Co3Cu [Pmmn] by EAM (force field) → elastic Debye temperature 404.2 K